Calculated properties

When the band of the Si-O stretch of O bonded to Mo and Si (mixed with the symmetric Mo-O stretch of O bonded to Mo; Mo-O stretch of O bonded to Mo and Si; one mode per cell) at the reacting site after the step O-SiMe3* + MoO2Cl2 → O-MoO2Cl* + SiMe3Cl (earlier: SiMe3(NMe2) binds at O-H and loses NMe2 as HNMe2) on α-cristobalite SiO2(101) surface with 4.9 single silanol groups per nm² (1.6 nm² cell) is calculated with PBEsol (remark: not checked against measurements; the product may have lower forms), the per-cell infrared absorption intensity for light polarized normal to the surface is 250 km/mol. We ran r²SCAN+rVV10 on the band of the Si-Ge stretch of GeH2 bonded to C and Si (mixed with the motion of the slab's own bonds; rock of GeH2 bonded to C and Si; one mode per cell) at the reacting site after the step GeH3CH3(g) → GeH2CH3* + H* (at the two atoms of one dimer (bare Si and bare Si)) on (2×1) reconstruction of clean Si(001) (2.4 nm² cell) (remark: not checked against measurements; the product may have lower forms; less sure, as it couples to atoms that were held) and found that its per-cell infrared absorption intensity for light polarized normal to the surface is 0.2 km/mol.